Simulation summary

type-II clathrate Si / r²SCAN with spin–orbit coupling / magnitude of the valence-band spin splitting: 0.00 meV / valence-band spin-splitting constant: 0.00 eV Å / conduction-band split-off energy: 0.019 eV / magnitude of the conduction-band spin splitting: 0.00 meV / linear spin-splitting coefficient of the conduction band: 0.00 eV Å
CsKCaCl4 in I4mm / r²SCAN with spin–orbit coupling / magnitude of the valence-band spin splitting: 0.00 meV / magnitude of the conduction-band spin splitting: 0.00 meV
BaAu2GeTe2Se2 in C2 / r²SCAN with spin–orbit coupling / magnitude of the valence-band spin splitting: 56 meV / magnitude of the conduction-band spin splitting: 54 meV
C$_8$H$_8$K$_2$O$_8$Zn in C2/c, No. 15 / r²SCAN with spin–orbit coupling / magnitude of the valence-band spin splitting: 0.00 meV / valence-band spin-splitting constant: 0.00 eV Å / magnitude of the conduction-band spin splitting: 0.00 meV / linear spin-splitting coefficient of the conduction band: 0.00 eV Å